Computed values

compound  space group  case  functional  remark  result
MoP  P3m1  neutral P vacancy, under +1.2% of biaxial strain in the (0001) plane, 36-atom cell  GGA-PBEsol  -  density of electronic states g(E) within roughly 0.4 eV on either side of the Fermi level 0.531 states/eV per atom
MnCo6Pt  P4/mmm  -  GGA-PBEsol  -  maximum local spin moment 1.451 μ_B
NiAs-type AlAs  P63/mmc  -  MS2  doubtful  density of electronic states g(E) within roughly 0.4 eV on either side of the Fermi level 0.191 states/eV per atom
In2CS  R3m  (11-20) surface, 5.7 Å film  GGA-PBEsol  -  γ_surf 0.94 J m-2